Calculated properties

r²SCAN run on cubic Lu2Ta2O7 [Fd-3m] finished: average QTAIM charge of Lu = 2.24 e, average QTAIM charge of Ta = 2.62 e, average QTAIM charge of O = -1.39 e
r²SCAN run on hexagonal Ti2RhPdGa2 [P-6m2] finished: average QTAIM charge of Ti = 1.21 e, average QTAIM charge of Rh = -1.28 e, average QTAIM charge of Pd = -1.08 e, average QTAIM charge of Ga = -0.03 e
r²SCAN run on monoclinic CaPd3Bi2 [C2/m] finished: average QTAIM charge of Ca = 1.44 e, average QTAIM charge of Pd = -0.52 e, average QTAIM charge of Bi = 0.07 e
r²SCAN+U run on monoclinic Ga2UBr6 [P21/c] finished: average QTAIM charge of Ga = 0.70 e, average QTAIM charge of U = 2.24 e, average QTAIM charge of Br = -0.61 e
r²SCAN run on cubic AgCo4Se8 [F-43m] finished: average QTAIM charge of Ag = 0.31 e, average QTAIM charge of Co = 0.55 e, average QTAIM charge of Se = -0.31 e
r²SCAN+rVV10 run on Ag2Pb2US6 [C2/m] finished: average QTAIM charge of Ag = 0.44 e, average QTAIM charge of Pb = 1.12 e, average QTAIM charge of U = 2.14 e, average QTAIM charge of S = -0.88 e
r²SCAN+rVV10 run on ZrBr2Cl6 [C2/c] finished: average QTAIM charge of Zr = 2.42 e, average QTAIM charge of Br = 0.19 e, average QTAIM charge of Cl = -0.47 e
r²SCAN run on monoclinic Sc8FeGa2 [C2/m] finished: average QTAIM charge of Sc = 1.14 e, average QTAIM charge of Fe = -3.73 e, average QTAIM charge of Ga = -2.68 e